Calculated properties

r2SCAN gives TiFeIrSn in No. 216 an unscreened Drude plasma frequency ħω_p of 2.95 eV, a lowest bulk plasmon energy of 19.83 eV, a solar absorptance of an opaque sample of 49 %, a luminous transmittance T_lum for a 10 nm thin film of 24 % and an average imaginary part of the interband relative permittivity (800–2500 nm) of 26.
r2SCAN+rVV10 shifted to the HSE06 gap gives K₃YAc₂S₆ in No. 12 a n(589 nm, E ⊥ ab) of 2.10, an index of refraction along b at a wavelength of 589 nm of 2.22 and an a-axis refractive index at 589 nm of 2.22.
r2SCAN gives Mo₃Al₂GeSi₃ in No. 5 a number of electrons in occupied 4p states per Ge atom of 2.6, a Ge 4p-band center vs. EF (occupied states) of -4.45 eV, a number of electrons in occupied 3p states per Si atom of 2.7 and a Si 3p-band center vs. EF (occupied states) of -4.04 eV.
r2SCAN predicts that Cu₂PtSe₄ in No. 74 has a reflectivity for light of wavelength 450 nm of 45 %, a reflectivity for light of wavelength 550 nm of 47 %, a reflectivity for light of wavelength 633 nm of 48 % and a reflectivity for light of wavelength 650 nm of 48 %.
r2SCAN predicts that Y₆RuGa₂ in No. 189 has a mean atoms-in-molecules (AIM) charge on Y of 1.35 e, a mean atoms-in-molecules (AIM) charge on Ru of -3.39 e and a mean atoms-in-molecules (AIM) charge on Ga of -2.36 e.
r2SCAN gives Y₄N₃ in No. 221 an ε′(633 nm) of 1.6 and an Im(ε) at 633 nm of 7.4.
r2SCAN+rVV10 predicts that Rb2NaTlAs2 in Ibam has a Vzz at the Rb nucleus of -2.54 ×10²¹ V/m², an electric field gradient asymmetry η at the rubidium nucleus of 0.22, a magnitude of the Rb quadrupole coupling constant of 8.21 MHz, a max. NQR freq. (Rb) of 4.14 MHz, a Vzz at the Na nucleus of 0.68 ×10²¹ V/m² and an electric field gradient asymmetry η at the sodium nucleus of 0.34.
r2SCAN with spin–orbit coupling predicts that MoFeSn in No. 216 has a r2SCAN Eg w/ SOC of 0.08 eV.